First-principles data

At the PBEsol level, $\mathrm{V_{C}}^{0}$ (next to 1 Si and 3 Ti) in WTiSi$_{3}$C$_{5}$ [P3m1] (40-site supercell) shows a density of states within about 0.4 eV of the Fermi level of 0.345 states/eV per atom.
At the MACE-MPA-0 (machine-learned potential) level, a (110)-oriented surface of Ru$_{2}$CoNi$_{2}$Al$_{5}$ [P4mm] (8.3 Å thick film) shows a surface energy of 1.92 J/m².
According to LDA, a (101)-oriented surface of BeCu$_{2}$I$_{4}$ [I$\bar{4}$2m] (5.3 Å thick film) (remark: doubtful: it includes the strain energy of another functional's geometry) has a surface energy of 0.21 J/m².
According to r2SCAN, $\mathrm{V_{Si}}^{0}$ (next to 2 Hf, 9 Si, 1 Ti and 2 Zr) in Hf$_{2}$ZrTiSi$_{8}$ [C222] (24-site supercell) has a density of states within about 0.4 eV of the Fermi level of 0.406 states/eV per atom.
According to vdW-DF, $\mathrm{V_{Zn}}^{0}$ in IrZnGa$_{4}$ [I4/mcm] (24-site supercell, all Δμ = 0 relative to the elemental phases) (remark: doubtful: it includes the strain energy of another functional's geometry) has a formation energy of 0.44 eV.
According to r2SCAN, a (10$\bar{1}$0)-oriented surface of Sc$_{3}$CoGa$_{3}$Sn$_{2}$ [P$\bar{6}$2m] (6.0 Å thick film) has a calculated band gap of 0.00 eV.
According to HSE06, SrAg$_{2}$Te$_{2}$ [P$\bar{3}$m1] has a volume of 29.6 Å³ per atom.
At the HSE06 level, $\mathrm{V_{In}}^{0}$ (site 1 of 7) in In$_{7}$GaAsSb$_{7}$ [P1] (48-site supercell) (remark: doubtful) shows a net spin moment of the cell of 1 μB.
According to r2SCAN, the (100) surface of PdPb2 [I4/mcm] (6.9 Å film) has a density of states within about 0.2 eV of the Fermi level of 0.349 states/eV per atom.
At the PBEsol level, Si substituting for Ga in In3GaAl4P8 [P3m1] (1 in 4) shows a substitution energy of 1.13 eV.
At the PBEsol+DMFT level, a (110)-oriented surface of TaWCr$_{2}$ [Fm$\bar{3}$m] (6.4 Å thick film) shows a largest lasting moment of a d shell in the paramagnet of 0.795 μB, a largest instantaneous moment of a d shell of 2.183 μB and a mass enhancement of the quasiparticles of 1.458.
At the SevenNet-l3i5 (machine-learned potential) level, a (110)-oriented surface of Nb$_{2}$RuTe$_{4}$ [C2/m] (10.6 Å thick film) shows a surface energy of 0.55 J/m².